{"formula": "TlTe", "sg": "No. 140", "xc": "r2SCAN+rVV10", "remark": "metallic, and in good metals electrons carry most of the heat", "bulk over shear modulus": 2.17, "longitudinal sound speed [km/s]": 2.51, "transverse sound speed [km/s]": 1.34, "mean sound speed [km/s]": 1.50, "Debye temperature [K]": 140, "minimum lattice thermal conductivity [W/(m K)]": 0.28}